At the r²SCAN level, SrLaSc3RuSn2 (space group P4mm) shows a G of 37 GPa and a modulus of elasticity of 93 GPa.

At the r²SCAN level, Ho2ScHfRe6Os2 (space group P3m1) shows a G of 68 GPa and a modulus of elasticity of 186 GPa.

According to r2SCAN+U+rVV10, K2MoO4 (space group Fd-3m) has a G of 24 GPa and a modulus of elasticity of 61 GPa.

At the r²SCAN level, Rb2Sc12Ge3S12 (space group C2/m) shows a G of 38 GPa and a modulus of elasticity of 94 GPa.

According to r²SCAN, NaGa$_{6}$Al$_{2}$TaN$_{10}$ (space group R3m, no. 160) has a G of 98 GPa and a modulus of elasticity of 247 GPa.

According to r²SCAN, RbSrLa(PO$_{4}$)$_{2}$ (space group P6$_{4}$, no. 172) has a G of 44 GPa and a modulus of elasticity of 113 GPa.

At the r²SCAN level, Rh$_{4}$PdCu$_{4}$Zn$_{7}$Ge$_{2}$ (space group P4/mmm, no. 123) shows a G of 53 GPa and a modulus of elasticity of 145 GPa.

At the r2SCAN+rVV10 level, Mg$_{4}$HfTi$_{3}$N$_{8}$ (space group R$\bar{3}$m, no. 166) shows a G of 166 GPa and a modulus of elasticity of 396 GPa.

At the r²SCAN level, AgTa$_{2}$O$_{6}$ (space group Pbcn, no. 60) shows a G of 58 GPa and a modulus of elasticity of 151 GPa.

At the r²SCAN level, BeThN$_{2}$ (space group Pnma, no. 62) shows a G of 69 GPa and a modulus of elasticity of 175 GPa.

According to r2SCAN+rVV10, CsAg$_{2}$VSe$_{4}$ (space group Ama2, no. 40) has a G of 5 GPa and a modulus of elasticity of 15 GPa.

According to r²SCAN, Cu$_{4}$PSe$_{4}$I (space group I$\bar{4}$, no. 82) has a G of 28 GPa and a modulus of elasticity of 73 GPa.

According to r2SCAN+rVV10, BeAu$_{2}$O$_{4}$ (space group P4/nmm, no. 129) has a G of 55 GPa and a modulus of elasticity of 146 GPa.

At the r²SCAN level, Mg$_{2}$Sc$_{2}$Zr$_{6}$C$_{3}$N$_{7}$ (space group Cmmm, no. 65) shows a G of 172 GPa and a modulus of elasticity of 411 GPa.

At the r²SCAN level, barium tetraborate (space group Pmn2$_{1}$, no. 31) shows a G of 129 GPa and a modulus of elasticity of 308 GPa.

At the r²SCAN level, NiAuPb$_{3}$ (space group P2$_{1}$/m, no. 11) shows a G of 16 GPa and a modulus of elasticity of 45 GPa.

According to r²SCAN, KBaScMoO$_{6}$ (space group P4/nmm, no. 129) has a G of 90 GPa and a modulus of elasticity of 223 GPa.

According to r2SCAN+D4, Mg$_{2}$FeRu(P$_{2}$O$_{7}$)$_{2}$ (space group P$\bar{1}$, no. 2) has a G of 55 GPa and a modulus of elasticity of 144 GPa.

According to r²SCAN, YGeTe$_{3}$ (space group P$\bar{3}$1c, no. 163) has a G of 11 GPa and a modulus of elasticity of 27 GPa.

At the r²SCAN level, GaAlGeO$_{5}$ (space group P2$_{1}$/c, no. 14) shows a G of 132 GPa and a modulus of elasticity of 334 GPa.

At the r²SCAN level, Ga$_{2}$Ge$_{2}$S$_{5}$ (space group Pna2$_{1}$, no. 33) shows a G of 19 GPa and a modulus of elasticity of 47 GPa.

According to r2SCAN+rVV10, FrTh$_{2}$As$_{3}$ (space group P$\bar{3}$m1, no. 164) has a G of 26 GPa and a modulus of elasticity of 68 GPa.

According to r²SCAN, Zr$_{2}$FeCo$_{5}$B$_{2}$ (space group P4/mbm, no. 127) has a G of 123 GPa and a modulus of elasticity of 308 GPa.

At the r²SCAN level, Cs$_{6}$Rb$_{8}$Si$_{4}$Te$_{3}$F$_{24}$ (space group R$\bar{3}$m, no. 166) shows a G of 6 GPa and a modulus of elasticity of 16 GPa.